First-principles data

compound  theory  remark  n at 633 nm
amorphous zinc tin indium silicon oxide (Zn₀.₅₆Sn₀.₃In₀.₀₇Si₀.₀₇O₁.₄₀₅)  r2SCAN with HSE06's shift  a learned potential made the glass  2.032
amorphous tin zinc indium magnesium oxide (Sn₀.₃₇Zn₀.₃In₀.₁₉Mg₀.₁₄O₁.₄₆₅)  r2SCAN with HSE06's shift  a learned potential made the glass  2.047
amorphous IGZO (Ga:Zn:In = 39:35:26)  r2SCAN with HSE06's shift  a learned potential made the glass  2.015
amorphous Zn47In28Sn25 oxide  r2SCAN with HSE06's shift  a learned potential made the glass  2.108
amorphous ITZO (Zn:Sn:In = 62:30:8)  r2SCAN with HSE06's shift  a learned potential made the glass  2.079
amorphous IGTO (In:Sn:Ga = 41:34:25)  r2SCAN with HSE06's shift  a learned potential made the glass  2.065
amorphous 49.3In2O3-37.3HfO2-13.4SiO2 (mol%)  r2SCAN with HSE06's shift  a learned potential made the glass  2.027
amorphous IGTO (In:Sn:Ga = 85:9:6)  r2SCAN with HSE06's shift  a learned potential made the glass  2.130
amorphous In-Mg-O (cation ratio In:Mg = 85:15)  r2SCAN with HSE06's shift  a learned potential made the glass  2.095
amorphous IGTO (In:Ga:Sn = 46:37:17)  r2SCAN with HSE06's shift  a learned potential made the glass  2.045
amorphous Si₀.₅₈₇C₀.₄₁₃:H (25 at.% H, 2.415 g/cc)  r2SCAN with HSE06's shift  a learned potential made the glass; this method failed a lab check: refractive index  2.697
amorphous Si41B24Al18La17 oxide  r2SCAN with HSE06's shift  a learned potential made the glass  1.611